Formula & Symmetry & System & Functional & Result \\
\hline
La4SeS3O4 & Cm & at 4 GPa & DFT (r2SCAN) & longest Se bond length in the first coordination shell 2.218 Å; change in cell volume -3.942 % \\
molybdenum diselenide & C2/m, monoclinic & at 1.5 GPa & r2SCAN+rVV10 & longest Se bond length in the first coordination shell 2.629 Å; change in cell volume -3.935 % \\
K2SnSeTe & P21/m, monoclinic & +1.5% uniaxial strain along [010] & hybrid DFT (HSE06) & longest Se bond length in the first coordination shell 2.579 Å; mean transverse strain ε_trans -0.311 % \\
C6H3F5O3Se & P-1, triclinic & at 1 GPa & r2SCAN+D3(BJ) & longest Se bond length in the first coordination shell 1.958 Å \\
Y7Ni2TeSe & Imm2, orthorhombic & -1% uniaxial strain along [001] & DFT (r2SCAN) & longest Se bond length in the first coordination shell 3.158 Å; mean transverse strain ε_trans 0.272 % \\
Mg4SSe3 & Amm2 & - & hybrid DFT (HSE06) & longest Se bond length in the first coordination shell 2.581 Å \\
Ge7Se6Te & C2/m, monoclinic & at 6 GPa & DFT (r2SCAN) & longest Se bond length in the first coordination shell 2.779 Å; change in cell volume -8.126 % \\
Pb2Sn2SeS3 & Cmmm & -0.5% uniaxial strain along [001] & DFT (r2SCAN) & longest Se bond length in the first coordination shell 3.020 Å; mean transverse strain ε_trans 0.161 % \\